DFT results

Formula, System, Method, Remark, Shift in C 1s binding energy from that of C bonded to 3 H and Al in gaseous trimethylaluminum (TMA) [eV], Initial-state contribution to the C 1s core-level shift relative to C bonded to 3 H and Al in gas-phase AlMe3 [eV], Final-state part of the C 1s binding-energy shift vs. C bonded to 3 H and Al in gas-phase TMA [eV]
clean GaN(10-10), "C atom (in CH3Al; bonded to 3 H and Al) of reacted AlMe3 (split into CH3Al (on Ga and N) and 2 × CH3 (on Ga)), coverage 1.01 per nm²", r2SCAN ΔSCF on r2SCAN+rVV10 geometries, not checked against measurements; other products may be lower, -0.25, 1.08, -1.33